First-principles data

| crystal | case | functional | remark | standard deviation of the full EPR spectrum due to In, Ga and H hyperfine splittings [mT] | overall ESR hyperfine broadening from In, Ga and H nuclei (standard deviation σ, single dominant nucleus excluded) [mT] | spin participation ratio (as a fraction of a cell of about 170 atoms) |
|---|---|---|---|---|---|---|
| amorphous InGaZnO4 (cooled at 270 K/ps) | O vacancy (charge +1; the missing O was bonded to 1 In, 1 Ga and 2 Zn; nearest metals Ga at 1.6 Å, Zn at 2.1 Å, In at 2.3 Å, Zn at 2.7 Å and Ga at 3.4 Å) | LAK on r2SCAN geometries | not checked against measurements; a learned potential made the glass; the structure isn't a minimum in HSE06; this form is never the stable one in HSE06 | 69.4 | 3.9 | 0.044 |